crystal & space group & case & functional & remark & result \\
\hline
CF4 adsorbed on bare Co(0001) & - & coverage 1.19 per nm², intact & r2SCAN+rVV10 & this method missed its lab check & adsorption energy (negative if bound) -0.22 eV \\
gas-phase reaction SiH3OH → SiHOH + H2 & - & - & RPBE//PBE0-D3(BJ) & not checked against measurements & enthalpy of reaction at 298 K 162.6 kJ/mol \\
homogeneous gas reaction OsO4 + NH3 → OsO3(NH2)(OH) (addition route) & - & - & ωB97M-V//ωB97X-D3(BJ) & not checked against measurements & ΔH_rxn at 298 K 73.8 kJ/mol; free enthalpy of reaction ΔrG at 100 °C and 1 bar 120.1 kJ/mol; free enthalpy of reaction ΔrG at 200 °C and 1 bar 132.4 kJ/mol; free enthalpy of reaction ΔrG at 300 °C and 1 bar 144.4 kJ/mol; free enthalpy of reaction ΔrG at 400 °C and 1 bar 156.2 kJ/mol \\
ordinary oxygen site in the vicinity of the interface of amorphous SiO2 on amorphous InGaZnO4, model #2 & - & 2.1 Å into the amorphous InGaZnO4 from interface 2, total charge +1, reaction: O-H → H on another O, sought towards the channel's middle & r2SCAN + harmonic transition-state theory & one path at one site in one model; an end point may not be fully relaxed; the reactants have a lower arrangement; only H's modes are counted; no tunnelling; not checked against measurements & forward H/D kinetic isotope effect at 125 °C 3.7; forward H/D kinetic isotope effect at 400 °C 2.4 \\
surface reaction H2* → 2 H* over the Si-terminated (111) plane of CoSi2 & - & - & rev-vdW-DF2 & not checked against measurements & reaction energy for separately adsorbed reactants and products -0.66 eV \\
reaction CCHCHCHC* → CHCHCHC* + C* on Si-terminated hexagonal MoSi2(10-11) & - & - & harmonic transition-state theory on r2SCAN+rVV10//rev-vdW-DF2 & the same calculation in rev-vdW-DF2 missed its lab check on barriers; the saddle has no imaginary mode on a rigid slab; the surface itself rearranges; the barrier may be too low, as DFT didn't follow the whole path & log10 kf(200 °C) in s⁻¹ -5.0; log10 kf(300 °C) in s⁻¹ -2.0; log10 kf(400 °C) in s⁻¹ 0.2; log10 of the site-normalized backward rate constant in s⁻¹ at unit coverages, 300 °C -1.6 \\
the aqueous conversion of [NbOF4(H2O)]⁻ (distorted octahedral, singlet) to [NbOF4]⁻ (square pyramidal, singlet) & - & balanced by liquid water & r2SCAN-D4/SMD//B3LYP-D4 with no outer waters & not checked against measurements & ΔG°(25 °C) 9.9 kJ/mol \\
amorphous InGaZnO4 with 6.9 OH per nm² & - & surface Ga atom (bonded to 4 O, and to N of the adsorbate; 0.6 Å below the adsorbate-free surface's top heavy atom) beside intact adsorbed Ta(NMe2)5, coverage 0.86 per nm² & HSE06 ΔSCF on r2SCAN+rVV10 geometries & its lab check passed, but had no case like this; one small patch, and a learned potential made the glass; the surface is metastable, as it has a lower form; its calibration, in a metal, may not carry over; at best metastable, as a reacted form is lower & binding energy Eb of the gallium 2p3/2 level with respect to the vacuum level of the surface without adsorbates (calibrated to one measured line) 1122.01 eV \\
β-Si3N4(0001) surface with OH and NH densities of 6.0 and 6.0 nm⁻², respectively & - & reaction O-H* + Hf(NMe2)4 → O-Hf(NMe2)3* + HNMe2 (Hf(NMe2)4 = tetrakis(dimethylamido)hafnium) at a full inhibitor layer of bis(dimethylamino)dimethylsilane (bound by SiMe2(NMe2)2 + H* → SiC4H12N* + C2H7N; 2.0 per nm²), less one molecule per cell,, 1.50 nm² periodic slab model & r2SCAN+rVV10 & not checked against measurements; the separated products may be too high; the slab has a lower form & reaction energy to the fully separated products, referenced to the separated reactants -1.66 eV \\
dissociation step *AlH(CH3)Cl → *AlHCl + *CH3 on the (110) facet of IrAl terminated by both Al and Ir & - & - & harmonic transition-state theory on r2SCAN+rVV10//rev-vdW-DF2 & the same calculation in rev-vdW-DF2 missed its lab check on barriers; a bond is so stretched that an adsorbate may be little more than its pieces & log10 kf(200 °C) in s⁻¹ 4.9; log10 kf(300 °C) in s⁻¹ 6.1; log10 kf(400 °C) in s⁻¹ 7.1; log10 of the site-normalized backward rate constant in s⁻¹ at unit coverages, 300 °C 5.7 \\
ordered InAs0.25P0.75 & P-43m & point defect O_P, chemically ordered alloy & HSE & - & dNN(O–In) at q = +1 2.34 Å; displacement of O from the lattice site in charge state +1 0.01 Å; dNN(O–In) at q = 0 2.30 Å; displacement of O from the lattice site in charge state 0 0.00 Å; dNN(O–In) at q = -1 2.09 Å; displacement of O from the lattice site in charge state -1 0.66 Å \\
reaction Al(iPr-amd)I* → AlI* + iPr-amd* on Al-terminated θ-CuAl2(001) & - & iPr-amd: N,N'-diisopropylacetamidinate & optB88-vdW//rev-vdW-DF2 & the same calculation in rev-vdW-DF2 missed its lab check & Ea from the adsorbed reactant 0.58 eV \\
Si & - & Ga_Si–Sb_Si center, charge 0, atom: Ga with 3 Si at 2.36 Å and 1 Sb at 2.60 Å, part of the defect & r2SCAN ΔSCF & such values missed their lab check, which had only other elements; one k-point can split like atoms by about 0.3 eV & Ga 2p binding energy minus that of gallium substituting for silicon in charge state -1 0.63 eV; initial-state contribution to the Ga 2p core-level shift relative to substitutional Ga on the Si site in charge state -1 0.60 eV; final-state component of the Ga 2p CLS (vs. Ga_Si with q = -1) 0.03 eV \\
bare W(110) & - & H2 adsorbed on a full inhibitor layer of bis(dimethylamino)dimethylsilane (bound by SiMe2(NMe2)2 → SiC4H12N* + C2H6N*; 1.3 per nm²), 1.48 nm² cell & rev-vdW-DF2//r2SCAN+rVV10 & r2SCAN+rVV10 missed its lab check on layers' densities and losses & molecular adsorption energy (negative if bound) -0.05 eV \\
the gas-phase dissociative electron attachment e⁻ + i-C3F7I → i-C3F7 + I⁻ & - & parent molecule: heptafluoro-2-iodopropane & PBE0-D3(BJ)//ωB97X-D3(BJ) & not checked against measurements & thermochemical reaction threshold ΔE(0 K) -0.95 eV \\
Σ9 (110)/(-7-78)[1-10] asymmetric tilt grain boundary in bcc Ta & - & - & r²SCAN & may depend on the cell's size & closest Ta-Ta contact distance 2.58 Å \\
a-In–Ga–Zn–O with cation ratio In:Ga:Zn = 1:3:6 & - & O atom (bonded to 2 Ga and 1 Zn at 1.84 to 2.12 Å), pristine, quenched model 2 & LAK on r2SCAN geometries & such values missed their lab check; a learned potential made the glass & ¹⁷O QCC (C_Q) -4.32 MHz \\
sapphire (Al2O3) & - & C_Al–N_O center, charge state -2, C1 symmetry & RPBE at r2SCAN's lattice & - & carbon–nitrogen bond distance in the defect center 1.236 Å \\
reaction Ru(Me-amd)(CO)2* → Ru(Me-amd)(CO)* + CO* on Ru(10-11) & - & Me-amd: N,N'-dimethylacetamidinate & harmonic transition-state theory on rev-vdW-DF2 & this method missed its lab check on barriers; close to its periodic image, so may depend on the cell's size & log10 of the site-normalized backward rate constant in s⁻¹ at unit coverages, 300 °C 7.8 \\
gas-phase dissociative electron attachment e⁻ + WCpH → WH⁻ + Cp & - & - & B2GP-PLYP-D3(BJ)//ωB97X-D3(BJ) & not checked against measurements; spin-contaminated & thermochemical reaction threshold ΔE(0 K) 3.62 eV \\
interstitial nitrogen in a stack of amorphous HfO2 sandwiched between Ru(0001) electrodes & - & d = 1.0 Å from the electrode's outermost plane, interface 1, 10.5×10¹³ cm^-2 & r²SCAN & one site in one model; only its sign was checked against measurements & ΔΦB,n (> 0 when the effective work function increases) 0.05 eV \\
4H-SiC(0001), with one OH on each top Si atom & - & in-plane supercell area: 0.98 nm2 & r2SCAN+rVV10 & on the hexagonally stacked one of this polytype's two terraces & E_VBM − E_vac for the upper half of the slab -6.00 eV; lowest empty level of the top half of the slab, measured from vacuum -2.99 eV \\
aqueous-phase Si–H scission by HF2⁻ in the SiH(SiH3)2-H cluster model of Si & - & no further explicit waters, etchant at 1 mol/L, associative path & ωB97M-V/SMD//B3LYP-D4 & this method missed its lab check; with so few waters the separated reactants lie too high, so the etchant seems too reactive & maximum Gibbs energy rise from the reactants or any minimum to a later transition state at 25 °C 75.1 kJ/mol; lg(k/s⁻¹) per bond from Eyring theory at 25 °C and c(etchant) = 1 mol/L -0.4; log10 k_Eyring (second order, per bond, k in L mol⁻¹ s⁻¹, dilute limit, 25 °C) -0.4 \\
a-In–Ga–Zn–O with cation ratio In:Ga:Zn = 4:1:1 & - & In atom (neighbours O at 2.06, 2.08, 2.12, 2.27 and 2.50 Å; nearest metal In at 3.19 Å; 2.26 Å from the defect) at an O vacancy (charge +1; the missing O was bonded to 3 In and 1 Zn; nearest metals In at 2.0 Å, In at 2.3 Å, Zn at 2.4 Å, In at 2.4 Å and Zn at 3.2 Å) & HSE06 on r2SCAN geometries & a learned potential made the glass; it may ionize in a larger cell; this form is never the stable one in HSE06 & s-projected atomic spin population (PAW sphere) 0.014 electrons; p-electron spin moment of the atom within its PAW sphere 0.006 electrons; local d spin magnetization in the PAW sphere 0.005 electrons \\
bare Pt(111) & - & MoCl5 adsorbed on a full inhibitor layer of trimethoxy(propyl)silane (bound by Si(nPr)(OMe)3 → SiC6H15O3* + ½ H2; 1.8 per nm²), less one molecule per cell,, 1.67 nm² cell, gas at 10 Pa & transition-state theory on r2SCAN+rVV10 & not checked against measurements; with estimated vibrations & common logarithm of the fraction of sites occupied by the intact molecule at equilibrium at 400 °C, disregarding reactions 0.0 \\
an isolated pair of neutral Mn and Ge atoms & - & lowest electronic state found, positive if the Ge end is positive & scalar-relativistic r2SCAN & - & dipole moment with the atoms 0.6 Å apart -1.38 D; dipole moment with the atoms 0.7 Å apart -1.32 D; dipole moment with the atoms 0.8 Å apart -0.56 D; dipole moment with the atoms 0.9 Å apart 0.10 D; dipole moment with the atoms 1 Å apart 0.04 D; dipole moment with the atoms 1.1 Å apart -1.20 D \\
the reaction C2H5* → C2H4* + H* on Rh(111) & - & - & optB88-vdW//rev-vdW-DF2 & the same calculation in rev-vdW-DF2 missed its lab check & Ea from the adsorbed reactant 0.48 eV \\
pristine Mo(110) & - & C atom (bonded to H, C and S, and to Mo of the surface) of intact adsorbed thiophene, surface coverage 0.89 nm⁻² & r2SCAN ΔSCF on r2SCAN+rVV10 geometries & not checked against measurements; at best metastable, as a reacted form is lower & core-level C 1s binding-energy shift (relative to C bonded to H, C and S in gaseous thiophene, after adding the adsorbate-free surface's work function) -1.94 eV; initial-state part of the C 1s shift (relative to C bonded to H, C and S in gaseous thiophene, after adding the adsorbate-free surface's work function) 1.02 eV; final-state (screening) part of the C 1s shift (relative to C bonded to H, C and S in gaseous thiophene, after adding the adsorbate-free surface's work function) -2.96 eV \\
(-111)-oriented monoclinic HfO2 after surface hydroxylation (2.3 × 10¹⁴ terminal and 2.3 × 10¹⁴ bridging OH groups/cm²) & - & surface Hf atom (bonded to 6 O, and to F of the adsorbate; 1.9 Å below the adsorbate-free surface's top heavy atom) beside intact adsorbed HF, surface coverage 0.76 nm⁻² & HSE06 ΔSCF on r2SCAN+rVV10 geometries & its lab check passed, but had no case like this; its calibration, in a metal, may not carry over; at best metastable, as a reacted form is lower; less sure for a transition metal in a compound & binding energy Eb of the hafnium 4f7/2 level with respect to the vacuum level of the surface without adsorbates (calibrated to one measured line) 21.63 eV \\
AlMe2Cl adsorbed on Ge(100)-(2×1), with one SH and one H on each dimer, and every SH on the same side of the row & - & intact molecule, surface coverage 0.78 nm^-2 & rev-vdW-DF2//r2SCAN+rVV10 & not checked against measurements; counts from the monomer, though the vapour can be largely dimers & adsorption energy (negative if bound) -0.93 eV \\
B-Ta2O5 & C2/c & point defect Cu_i & HSE & - & dNN(Cu–O) at q = +3 1.92 Å; dNN(Cu–O) at q = +2 1.92 Å; dNN(Cu–O) at q = +1 1.93 Å \\
clean Ru(0001) vs. a-Si3N4 bearing 4.3 NH2/nm² and 4.3 NH/nm² & - & initial uptake of tricarbonyl(2,3-dimethylbutadiene)ruthenium after the inhibitor acetylacetone (enol) (100 Pa; a full layer wherever it stays), precursor partial pressure 10 Pa & transition-state theory on rev-vdW-DF2//r2SCAN+rVV10 (no better than guessing on published processes) & this method missed its lab check on sticking probabilities; first steps on ideal surfaces, not a film's selectivity; one patch of a glass that a learned potential made; the slab has a lower form; this approach missed its lab check on selectivity; uptake on Ru(0001) may be too high & log10 of the uptake rate ratio of Ru(0001) to Si3N4 at 150 °C -3.3; log10 of the uptake rate ratio of Ru(0001) to Si3N4 at 250 °C -3.2; log10 of the uptake rate ratio of Ru(0001) to Si3N4 at 350 °C -3.1 \\